Relaxed structures from a DFT study of SiHCl2 adsorbed on Si-terminated MnP-type RhSi(011) (axes b < a < c) precovered with 10.1 F per nm²

They can include metastable forms and reference structures, such as a clean host or a free molecule. Learned potentials proposed many of the starting structures, and made any amorphous part.

A slab (Cl2F16HRh48Si49), relaxed in rev-vdW-DF2 with the first 48 atoms held:
116
Lattice="13.2151 0 0 -5.5688 11.9845 0 0 0 22.5" pbc="T T F"
Si 12.645 1.027 6
Si 5.431 1.414 6
Si 7.949 4.023 6
Si 0.735 4.41 6
Si 3.253 7.019 6
Si 9.255 7.406 6
Si -1.443 10.016 6
Si 4.559 10.403 6
Rh 10.353 0.718 6.726
Rh 1.421 2.201 6.726
Rh 5.657 3.714 6.726
Rh 9.94 5.197 6.726
Rh 0.961 6.71 6.726
Rh 5.244 8.194 6.726
Rh -3.735 9.707 6.726
Rh 0.548 11.19 6.726
Rh 3.475 0.243 6.992
Rh 7.711 1.756 6.992
Rh -1.221 3.239 6.992
Rh 3.015 4.752 6.992
Rh 7.298 6.235 6.992
Rh -1.681 7.748 6.992
Rh 2.602 9.231 6.992
Rh 6.838 10.744 6.992
Si 3.701 2.543 7.718
Si 9.702 2.93 7.718
Si -0.995 5.539 7.718
Si 5.006 5.926 7.718
Si 7.524 8.535 7.718
Si 0.31 8.922 7.718
Si 2.828 11.531 7.718
Si -4.386 11.918 7.718
Si 0.161 2.173 8.795
Si 6.162 2.559 8.795
Si 8.68 5.169 8.795
Si 1.466 5.556 8.795
Si 3.984 8.165 8.795
Si -3.23 8.552 8.795
Si -0.712 11.161 8.795
Si 5.289 11.548 8.795
Rh 6.848 0.35 9.521
Rh 11.084 1.863 9.521
Rh 2.152 3.346 9.521
Rh 6.388 4.859 9.521
Rh -2.544 6.343 9.521
Rh 1.692 7.856 9.521
Rh 5.975 9.339 9.521
Rh -3.004 10.852 9.521
Rh 4.235 1.391 9.749
Rh 8.454 2.931 9.738
Rh -0.473 4.385 9.738
Rh 3.733 5.89 9.682
Rh 8.062 7.404 9.745
Rh -0.975 8.883 9.721
Rh 3.354 10.376 9.777
Rh 7.571 11.92 9.808
Si 9.124 0.704 10.425
Si 5.741 7.047 10.402
Si 1.071 10.028 10.44
Si 1.965 1.11 10.466
Si 4.429 3.734 10.542
Si 10.465 4.101 10.486
Si -0.184 6.702 10.515
Si 8.22 9.717 10.566
Si 6.921 3.644 11.543
Si 0.792 3.389 11.622
Si 9.427 6.307 11.617
Si -2.472 9.714 11.573
Si 5.526 0.51 11.728
Si 11.645 0.663 11.665
Si 4.649 9.267 11.65
Rh 3.256 0.025 12.125
Rh 7.698 1.436 12.143
Rh 11.689 2.948 12.131
Rh 7.116 6.021 12.12
Rh -1.757 7.449 12.225
Rh 2.319 8.915 12.203
Rh 0.686 1.168 12.35
Rh 2.795 4.342 12.252
Rh -0.223 10.086 12.329
Rh 6.653 10.341 12.307
Rh 9.1 4.017 12.366
Rh 4.594 7.09 12.391
Rh 0.251 5.631 12.486
Rh 8.865 8.501 12.474
Rh 4.003 11.405 12.55
Rh 5.054 2.812 12.573
Si 2.37 6.507 13.076
Si 1.732 11.187 13.239
Si 9.823 1.822 13.252
Si 0.322 7.989 13.323
Si 6.652 8.017 13.319
Si 6.121 4.673 13.803
F -3.625 11.361 14.094
F 10.068 4.964 14.222
Si -2.037 6.202 14.238
Si 2.609 3.296 14.31
Si -3.532 9.713 14.323
F 1.42 2.131 14.357
F 3.876 2.336 14.723
F 2.681 6.708 14.658
F -1.965 9.676 14.7
Cl 6.677 11.17 14.689
F 10.092 2.006 14.829
F 7.176 3.99 14.817
F 5.06 5.315 14.833
Si 4.541 10.759 14.751
F 1.348 11.353 14.798
F 6.504 8.008 14.921
F 0.308 8.099 14.927
F -0.837 5.416 14.986
H 4.5 9.306 15.039
F -2.678 7.111 15.392
F 2.295 4.109 15.636
F -4.279 9.485 15.706
Cl 3.92 11.634 16.489

A slab (Cl2F16HRh48Si49), relaxed in rev-vdW-DF2 with the first 48 atoms held:
116
Lattice="13.2151 0 0 -5.5688 11.9845 0 0 0 22.5" pbc="T T F"
Si 12.645 1.027 6
Si 5.431 1.414 6
Si 7.949 4.023 6
Si 0.735 4.41 6
Si 3.253 7.019 6
Si 9.255 7.406 6
Si -1.443 10.016 6
Si 4.559 10.403 6
Rh 10.353 0.718 6.726
Rh 1.421 2.201 6.726
Rh 5.657 3.714 6.726
Rh 9.94 5.197 6.726
Rh 0.961 6.71 6.726
Rh 5.244 8.194 6.726
Rh -3.735 9.707 6.726
Rh 0.548 11.19 6.726
Rh 3.475 0.243 6.992
Rh 7.711 1.756 6.992
Rh -1.221 3.239 6.992
Rh 3.015 4.752 6.992
Rh 7.298 6.235 6.992
Rh -1.681 7.748 6.992
Rh 2.602 9.231 6.992
Rh 6.838 10.744 6.992
Si 3.701 2.543 7.718
Si 9.702 2.93 7.718
Si -0.995 5.539 7.718
Si 5.006 5.926 7.718
Si 7.524 8.535 7.718
Si 0.31 8.922 7.718
Si 2.828 11.531 7.718
Si -4.386 11.918 7.718
Si 0.161 2.173 8.795
Si 6.162 2.559 8.795
Si 8.68 5.169 8.795
Si 1.466 5.556 8.795
Si 3.984 8.165 8.795
Si -3.23 8.552 8.795
Si -0.712 11.161 8.795
Si 5.289 11.548 8.795
Rh 6.848 0.35 9.521
Rh 11.084 1.863 9.521
Rh 2.152 3.346 9.521
Rh 6.388 4.859 9.521
Rh -2.544 6.343 9.521
Rh 1.692 7.856 9.521
Rh 5.975 9.339 9.521
Rh -3.004 10.852 9.521
Rh 4.213 1.388 9.724
Rh -0.494 4.357 9.739
Rh 8.062 7.38 9.72
Rh -0.957 8.899 9.743
Rh 8.447 2.915 9.77
Rh 3.331 10.366 9.768
Rh 7.587 11.932 9.814
Rh 3.774 5.961 9.878
Si 5.807 7.073 10.444
Si 9.139 0.701 10.504
Si 1.962 1.101 10.517
Si 10.448 4.093 10.516
Si -0.26 6.683 10.487
Si 8.26 9.698 10.519
Si 1.038 10.099 10.515
Si 4.431 3.702 10.555
Si 5.488 0.545 11.603
Si 11.67 0.725 11.636
Si 0.812 3.406 11.624
Si 6.911 3.661 11.57
Si 9.421 6.337 11.639
Si 4.714 9.427 11.555
Si -2.366 9.774 11.616
Si 2.227 6.66 11.674
Rh 3.213 0.036 12.216
Rh 7.62 1.425 12.223
Rh 11.751 3.027 12.153
Rh 2.811 4.388 12.198
Rh 7.08 6.078 12.168
Rh -1.765 7.502 12.221
Rh 6.733 10.345 12.243
Rh 2.369 8.966 12.272
Rh 0.681 1.177 12.414
Rh 9.071 4.032 12.403
Rh 8.908 8.612 12.448
Rh 0.288 5.72 12.487
Rh 4.522 7.247 12.505
Rh -0.156 10.227 12.49
Rh 4.19 11.673 12.496
Rh 5.03 2.81 12.597
Si 0.378 8.005 13.319
Si 6.793 8.095 13.357
Si 9.433 1.816 13.747
Si -3.714 10.651 13.7
Si 5.98 4.718 13.809
Si 1.085 11.843 13.817
H 4.768 7.674 14.091
F 10.987 2.329 14.186
Si -2.157 6.348 14.248
Si 2.487 3.5 14.328
F 9.855 5.205 14.32
Si 3.457 8.826 14.276
F 1.335 2.296 14.401
F -4.995 11.362 14.459
F -0.938 5.372 14.726
Cl 4.808 10.459 14.734
F 5.624 0.645 14.783
F 4.893 5.372 14.821
F 7.03 4.097 14.867
F 0.324 7.982 14.931
F 1.965 11.082 14.948
F 3.735 2.675 14.957
F 6.817 8.127 14.973
F -2.838 10.187 14.967
F 8.893 1.712 15.254
F 2.007 4.491 15.482
F -2.517 7.246 15.509
Cl 3.036 8.101 16.125

A slab (Cl2F16HRh48Si49), relaxed in rev-vdW-DF2 with the first 48 atoms held:
116
Lattice="13.2151 0 0 -5.5688 11.9845 0 0 0 22.5" pbc="T T F"
Si 12.645 1.027 6
Si 5.431 1.414 6
Si 7.949 4.023 6
Si 0.735 4.41 6
Si 3.253 7.019 6
Si 9.255 7.406 6
Si -1.443 10.016 6
Si 4.559 10.403 6
Rh 10.353 0.718 6.726
Rh 1.421 2.201 6.726
Rh 5.657 3.714 6.726
Rh 9.94 5.197 6.726
Rh 0.961 6.71 6.726
Rh 5.244 8.194 6.726
Rh -3.735 9.707 6.726
Rh 0.548 11.19 6.726
Rh 3.475 0.243 6.992
Rh 7.711 1.756 6.992
Rh -1.221 3.239 6.992
Rh 3.015 4.752 6.992
Rh 7.298 6.235 6.992
Rh -1.681 7.748 6.992
Rh 2.602 9.231 6.992
Rh 6.838 10.744 6.992
Si 3.701 2.543 7.718
Si 9.702 2.93 7.718
Si -0.995 5.539 7.718
Si 5.006 5.926 7.718
Si 7.524 8.535 7.718
Si 0.31 8.922 7.718
Si 2.828 11.531 7.718
Si -4.386 11.918 7.718
Si 0.161 2.173 8.795
Si 6.162 2.559 8.795
Si 8.68 5.169 8.795
Si 1.466 5.556 8.795
Si 3.984 8.165 8.795
Si -3.23 8.552 8.795
Si -0.712 11.161 8.795
Si 5.289 11.548 8.795
Rh 6.848 0.35 9.521
Rh 11.084 1.863 9.521
Rh 2.152 3.346 9.521
Rh 6.388 4.859 9.521
Rh -2.544 6.343 9.521
Rh 1.692 7.856 9.521
Rh 5.975 9.339 9.521
Rh -3.004 10.852 9.521
Rh 4.235 1.391 9.749
Rh 8.454 2.931 9.738
Rh -0.473 4.385 9.738
Rh 3.733 5.89 9.682
Rh 8.062 7.404 9.745
Rh -0.976 8.883 9.721
Rh 3.354 10.376 9.776
Rh 7.571 11.92 9.809
Si 9.124 0.704 10.425
Si 5.741 7.047 10.402
Si 1.071 10.028 10.439
Si 1.965 1.11 10.465
Si 4.429 3.734 10.543
Si 10.465 4.101 10.485
Si -0.184 6.702 10.515
Si 8.219 9.716 10.567
Si 6.922 3.644 11.543
Si 0.792 3.389 11.622
Si 9.427 6.307 11.617
Si -2.472 9.713 11.573
Si 5.527 0.509 11.728
Si 11.645 0.662 11.666
Si 4.649 9.267 11.65
Rh 3.256 0.026 12.125
Rh 7.699 1.437 12.144
Rh 11.689 2.946 12.13
Rh 7.116 6.021 12.121
Rh -1.756 7.45 12.225
Rh 2.319 8.915 12.201
Rh 0.687 1.169 12.348
Rh 2.795 4.342 12.252
Rh -0.222 10.086 12.327
Rh 6.653 10.341 12.309
Rh 9.101 4.018 12.366
Rh 4.595 7.091 12.391
Rh 0.251 5.631 12.486
Rh 8.865 8.502 12.475
Rh 4.003 11.405 12.549
Rh 5.055 2.811 12.573
Si 2.37 6.507 13.076
Si 1.732 11.186 13.238
Si 9.824 1.822 13.253
Si 0.322 7.99 13.323
Si 6.652 8.017 13.32
Si 6.12 4.673 13.803
F -3.626 11.362 14.094
F 10.071 4.963 14.223
Si -2.038 6.203 14.238
Si 2.611 3.295 14.31
Si -3.532 9.715 14.324
F 1.423 2.129 14.355
F 3.878 2.336 14.723
F 2.679 6.707 14.659
F -1.966 9.677 14.702
Cl 6.672 11.164 14.691
F 10.094 2.005 14.829
F 7.173 3.99 14.818
F 5.058 5.314 14.832
Si 4.537 10.756 14.751
F 1.347 11.351 14.797
F 6.502 8.007 14.922
F 0.308 8.102 14.927
F -0.837 5.422 14.988
H 4.492 9.304 15.041
F -2.683 7.112 15.389
F 2.294 4.106 15.636
F -4.281 9.485 15.706
Cl 3.915 11.633 16.488

A slab (Cl2F16HRh48Si49), relaxed in rev-vdW-DF2 with the first 48 atoms held:
116
Lattice="13.2151 0 0 -5.5688 11.9845 0 0 0 22.5" pbc="T T F"
Si 12.645 1.027 6
Si 5.431 1.414 6
Si 7.949 4.023 6
Si 0.735 4.41 6
Si 3.253 7.019 6
Si 9.255 7.406 6
Si -1.443 10.016 6
Si 4.559 10.403 6
Rh 10.353 0.718 6.726
Rh 1.421 2.201 6.726
Rh 5.657 3.714 6.726
Rh 9.94 5.197 6.726
Rh 0.961 6.71 6.726
Rh 5.244 8.194 6.726
Rh -3.735 9.707 6.726
Rh 0.548 11.19 6.726
Rh 3.475 0.243 6.992
Rh 7.711 1.756 6.992
Rh -1.221 3.239 6.992
Rh 3.015 4.752 6.992
Rh 7.298 6.235 6.992
Rh -1.681 7.748 6.992
Rh 2.602 9.231 6.992
Rh 6.838 10.744 6.992
Si 3.701 2.543 7.718
Si 9.702 2.93 7.718
Si -0.995 5.539 7.718
Si 5.006 5.926 7.718
Si 7.524 8.535 7.718
Si 0.31 8.922 7.718
Si 2.828 11.531 7.718
Si -4.386 11.918 7.718
Si 0.161 2.173 8.795
Si 6.162 2.559 8.795
Si 8.68 5.169 8.795
Si 1.466 5.556 8.795
Si 3.984 8.165 8.795
Si -3.23 8.552 8.795
Si -0.712 11.161 8.795
Si 5.289 11.548 8.795
Rh 6.848 0.35 9.521
Rh 11.084 1.863 9.521
Rh 2.152 3.346 9.521
Rh 6.388 4.859 9.521
Rh -2.544 6.343 9.521
Rh 1.692 7.856 9.521
Rh 5.975 9.339 9.521
Rh -3.004 10.852 9.521
Rh 4.212 1.395 9.73
Rh -0.495 4.357 9.748
Rh -0.964 8.897 9.743
Rh 8.449 2.911 9.754
Rh 8.078 7.41 9.759
Rh 3.327 10.364 9.761
Rh 7.58 11.928 9.799
Rh 3.778 5.964 9.863
Si 5.81 7.074 10.439
Si 9.135 0.704 10.501
Si 1.953 1.117 10.466
Si 10.444 4.088 10.522
Si -0.271 6.688 10.489
Si 8.249 9.722 10.531
Si 1.04 10.091 10.495
Si 4.427 3.696 10.588
Si 5.51 0.505 11.559
Si 11.665 0.702 11.629
Si 6.945 3.679 11.569
Si 4.69 9.431 11.55
Si -2.395 9.75 11.611
Si 0.801 3.411 11.653
Si 9.431 6.32 11.651
Si 2.214 6.67 11.658
Rh 3.277 0.056 12.123
Rh 7.593 1.454 12.209
Rh 11.745 2.996 12.155
Rh 2.82 4.418 12.167
Rh 7.082 6.054 12.165
Rh -1.766 7.5 12.25
Rh 6.707 10.33 12.232
Rh 2.351 8.969 12.271
Rh 0.709 1.153 12.361
Rh 9.088 4.025 12.425
Rh 0.284 5.715 12.473
Rh 4.509 7.25 12.483
Rh 8.874 8.583 12.473
Rh -0.166 10.217 12.459
Rh 4.162 11.68 12.491
Rh 5.018 2.711 12.657
Si 0.377 8.001 13.316
Si 6.74 8.046 13.353
Si 9.433 1.821 13.731
Si 6.029 4.664 13.818
Si 1.042 11.878 13.793
Si 2.987 3.136 14.02
H 4.725 7.661 14.082
F 1.9 1.886 14.244
F 11 2.292 14.187
Si -2.077 6.28 14.258
Si 3.43 8.811 14.276
Si -4.114 10.086 14.261
F -2.804 11.098 14.259
F 9.907 5.179 14.36
F 7.941 11.227 14.467
F 5.516 0.727 14.684
F -0.866 5.261 14.688
F 4.98 5.404 14.805
Cl 4.721 10.47 14.753
F 7.059 4.035 14.888
F 0.336 7.968 14.931
F 6.721 8.112 14.972
F 1.852 11.158 14.992
F 8.888 1.713 15.238
F 3.234 3.47 15.559
F -2.337 7.154 15.561
F -4.001 9.402 15.688
Cl 3.021 8.069 16.126

A slab (F16Rh48Si48), relaxed in rev-vdW-DF2 with the first 48 atoms held:
112
Lattice="13.2151 0 0 -5.5688 11.9845 0 0 0 22.5" pbc="T T F"
Si 12.645 1.027 6
Si 5.431 1.414 6
Si 7.949 4.023 6
Si 0.735 4.41 6
Si 3.253 7.019 6
Si 9.255 7.406 6
Si -1.443 10.016 6
Si 4.559 10.403 6
Rh 10.353 0.718 6.726
Rh 1.421 2.201 6.726
Rh 5.657 3.714 6.726
Rh 9.94 5.197 6.726
Rh 0.961 6.71 6.726
Rh 5.244 8.194 6.726
Rh -3.735 9.707 6.726
Rh 0.548 11.19 6.726
Rh 3.475 0.243 6.992
Rh 7.711 1.756 6.992
Rh -1.221 3.239 6.992
Rh 3.015 4.752 6.992
Rh 7.298 6.235 6.992
Rh -1.681 7.748 6.992
Rh 2.602 9.231 6.992
Rh 6.838 10.744 6.992
Si 3.701 2.543 7.718
Si 9.702 2.93 7.718
Si -0.995 5.539 7.718
Si 5.006 5.926 7.718
Si 7.524 8.535 7.718
Si 0.31 8.922 7.718
Si 2.828 11.531 7.718
Si -4.386 11.918 7.718
Si 0.161 2.173 8.795
Si 6.162 2.559 8.795
Si 8.68 5.169 8.795
Si 1.466 5.556 8.795
Si 3.984 8.165 8.795
Si -3.23 8.552 8.795
Si -0.712 11.161 8.795
Si 5.289 11.548 8.795
Rh 6.848 0.35 9.521
Rh 11.084 1.863 9.521
Rh 2.152 3.346 9.521
Rh 6.388 4.859 9.521
Rh -2.544 6.343 9.521
Rh 1.692 7.856 9.521
Rh 5.975 9.339 9.521
Rh -3.004 10.852 9.521
Rh 4.228 1.396 9.749
Rh 8.455 2.926 9.746
Rh 3.728 5.9 9.737
Rh 8.069 7.401 9.744
Rh -0.973 8.9 9.739
Rh 3.357 10.37 9.727
Rh -0.488 4.371 9.755
Rh 7.584 11.935 9.787
Si 5.754 7.077 10.44
Si 9.126 0.703 10.471
Si 1.964 1.117 10.464
Si 10.445 4.1 10.521
Si -0.271 6.702 10.496
Si 8.235 9.713 10.523
Si 1.066 10.071 10.473
Si 4.419 3.714 10.555
Si 5.535 0.505 11.637
Si 11.675 0.724 11.637
Si 6.968 3.731 11.593
Si -2.438 9.734 11.628
Si 0.822 3.421 11.651
Si 9.459 6.343 11.666
Si 2.256 6.732 11.689
Si 4.697 9.399 11.693
Rh 3.284 0.045 12.126
Rh 11.761 3.013 12.146
Rh 7.63 1.475 12.182
Rh 2.829 4.45 12.153
Rh 7.113 6.098 12.168
Rh 2.369 9.04 12.164
Rh 6.728 10.402 12.221
Rh -1.74 7.519 12.284
Rh 0.722 1.161 12.357
Rh 9.115 4.038 12.435
Rh 4.562 7.166 12.379
Rh -0.152 10.171 12.425
Rh 4.167 11.732 12.45
Rh 0.31 5.728 12.467
Rh 8.81 8.569 12.485
Rh 5.017 2.745 12.608
Si 0.479 8.006 13.314
Si 6.552 8.156 13.315
Si 9.488 1.821 13.727
Si 1.393 11.603 13.656
Si 5.897 4.779 13.753
Si 3.008 3.122 13.985
F 1.895 1.899 14.233
F 11.027 2.349 14.201
Si -2.025 6.283 14.278
Si -4.18 10.072 14.262
F -2.866 11.077 14.262
F 9.921 5.231 14.393
F 2.569 10.82 14.491
F 7.878 11.216 14.462
F 4.77 5.595 14.601
F -0.841 5.224 14.679
F 6.072 0.216 14.863
F 6.831 4.197 14.927
F 0.689 7.934 14.91
F 6.356 8.34 14.904
F 8.903 1.702 15.216
F 3.317 3.434 15.518
F -2.206 7.179 15.579
F -4.086 9.36 15.676
